Hf2Zn (I4/mmm) / PBEsol + SOC / ωp 4.2 eV / ⟨v_F²⟩^(1/2) 0.43 ×10⁶ m/s / N(EF) for both spins 0.70 per eV per atom / λ 0.46 / electron–phonon transport coupling constant λtr 0.49 / phonon energy at which the cumulative transport electron-phonon coupling reaches half its total 12 meV